{"formula": "methylated amorphous SiO2 with 2.8 × 10¹⁴ Si-CH3/cm² and 1.4 × 10¹⁴ OH/cm² (SiOCH model)", "case": "inhibitor layer of butyltrihydroxysilane (bound by Si(nBu)(OH)3 → SiC4H11O3* + H*, opening a bond of the surface), grafting density 0.7 molecules/nm², 1.45 nm² simulation cell", "xc": "r2SCAN+rVV10", "remark": "one patch of a glass that a learned potential made; the slab may have a lower form", "mean d_O-Si at the adsorbate-surface interface [Å]": 1.62, "mean q_B of the largest adsorbed fragment of each molecule [e]": -0.83, "change in the cell's dipole moment from the uninhibited surface (positive if its positive end points outward) [e Å]": 0.16}
{"formula": "amorphous InGaZnO4", "case": "Ga atom (bonded to 4 O; 3.49 Å from the defect) at an O vacancy holding two H (charge 0; as two H on metals; the missing O was bonded to 2 Ga and 1 Zn; nearest metals Ga at 1.7 Å, Ga at 1.9 Å, Zn at 2.0 Å, Zn at 3.8 Å and In at 3.9 Å)", "xc": "LAK on r2SCAN geometries", "remark": "such values missed their lab check; a learned potential made the glass", "⁷¹Ga quadrupole coupling C_Q (eQV_zz/h) [MHz]": 10.8}